Computed values

At the r2SCAN+U level, A-site-ordered perovskite Al$_4$Mn$_3$YO$_{12}$ shows a mass per unit volume of 4.98 g/cc and an energy above the lowest-energy combination of other phases of 3 meV/atom.
According to r2SCAN, rhombohedral lead gold oxide (PbAu$_3$O$_6$) (R$\bar{3}$) has a mass per unit volume of 10.64 g/cc, an energy above the lowest-energy combination of other phases of 139 meV/atom and an E$_{coh}$ of 3.33 eV/atom.
At the r2SCAN level, BaNb5O8 (P4/m) shows a mass per unit volume of 6.71 g/cc, an energy above the lowest-energy combination of other phases of -3 meV/atom, an E$_{coh}$ of 6.79 eV/atom and a DOS at the Fermi level of 0.13 per eV per atom.
At the r2SCAN level, orthorhombic nickel ruthenium silicide (Ni$_3$RuSi$_2$) (Pmc2$_1$) shows a mass per unit volume of 8.07 g/cc, an energy above the lowest-energy combination of other phases of -10 meV/atom, an E$_{coh}$ of 5.47 eV/atom and a DOS at the Fermi level of 0.35 per eV per atom.
At the r2SCAN+rVV10 level, wurtzite lanthanum mononitride shows a mass per unit volume of 5.86 g/cc, an energy above the lowest-energy combination of other phases of 56 meV/atom and an E$_{coh}$ of 6.05 eV/atom. As measured, LaN (Fm-3m) has a density of 6.9 g/cm³ (X-ray density) and a cohesive energy of 6.26 eV per atom.
At the r2SCAN level, tetragonal In$_2$AgAsS$_2$ (I$\bar{4}$m2) shows a mass per unit volume of 5.09 g/cc, an energy above the lowest-energy combination of other phases of 33 meV/atom and an E$_{coh}$ of 3.22 eV/atom.
At the r2SCAN level, triclinic V$_2$O$_3$F$_3$ (P1) shows a mass per unit volume of 3.37 g/cc and an E$_{coh}$ of 5.36 eV/atom.
At the r2SCAN level, tetragonal lithium cadmium tin sulfide (Li$_2$CdSnS$_4$) (I$\bar{4}$) shows a mass per unit volume of 3.39 g/cc, an energy above the lowest-energy combination of other phases of 5 meV/atom and an E$_{coh}$ of 3.42 eV/atom.